{"formula": "4H-SiC (P63mc) doped with titanium to 1.3×10²¹ cm⁻³ (2.78% of the silicon sites)", "case": "periodically repeated neutral dopants, k site coordinated by 4 C, r2SCAN lattice constants of the pristine host, site symmetry 3m, no SOC", "xc": "TASK on r2SCAN geometries", "remark": "not checked against measurements", "calculated band gap of the undoped host [eV]": 2.955}
{"formula": "cubic SrTiO3 (Pm-3m) doped with Hf on 12.5% of the Ti sites (2.1×10²¹ cm⁻³)", "case": "periodic dopants in the neutral charge state, lattice vectors of the r2SCAN-relaxed undoped host, spin-orbit effects omitted", "xc": "r²SCAN", "remark": "not checked against measurements", "calculated band gap of the undoped host [eV]": 2.279}
{"formula": "Ge-doped AlP (F-43m, 6.25% of Al sites substituted, 1.5×10²¹ cm⁻³)", "case": "periodic dopants in the neutral charge state, lattice vectors of the r2SCAN-relaxed undoped host, spin-orbit effects omitted", "xc": "HSE06 on r2SCAN geometries", "remark": "not checked against measurements", "calculated band gap of the undoped host [eV]": 2.284}
{"formula": "2H-phase MoSe2 (P63/mmc) with 4.17% V-for-Mo substitution (dopant concentration 6.7×10²⁰ cm⁻³)", "case": "layered bulk crystal, periodic neutral dopants, pristine r2SCAN+rVV10 cell, no SOC", "xc": "r2SCAN on r2SCAN+rVV10 geometries", "remark": "not checked against measurements", "calculated band gap of the undoped host [eV]": 0.998}
{"formula": "O-doped GaP (F-43m, 6.25% of P sites substituted, 1.5×10²¹ cm⁻³)", "case": "periodic dopants in the neutral charge state, lattice vectors of the r2SCAN-relaxed undoped host, spin-orbit effects omitted", "xc": "HSE06 on r2SCAN geometries", "remark": "not checked against measurements", "calculated band gap of the undoped host [eV]": 2.263, "calculated change in the band gap on doping (between the host-like band edges) [eV]": 0.244}
{"formula": "rhombohedral InGaZnO4 (R3m) with Pb substituting for 11.1% of the In (1.4×10²¹ dopants per cm³)", "case": "crystal with separate Ga and Zn layers, neutral dopants in a periodic supercell, undoped r2SCAN lattice parameters, without SOC", "xc": "LAK on r2SCAN geometries", "remark": "not checked against measurements", "calculated band gap of the undoped host [eV]": 1.981}
{"formula": "α-Ga2O3 (R-3c) with Ti on 3.12% of the Ga sites (1.3×10²¹ cm⁻³)", "case": "periodic array of neutral dopants, at the undoped r2SCAN lattice, site symmetry 1, no spin-orbit coupling", "xc": "HSE06 on r2SCAN geometries", "remark": "not checked against measurements", "calculated band gap of the undoped host [eV]": 4.616}
{"formula": "β-Ga2O3 (space group C2/m) doped with 6.3×10²⁰ cm⁻³ Ti substituting for 1.67% of the Ga", "case": "periodic supercell, dopant charge state q = 0, site next to 6 O, undoped r2SCAN cell parameters, SOC not included", "xc": "LAK on r2SCAN geometries", "remark": "not checked against measurements", "calculated band gap of the undoped host [eV]": 3.245}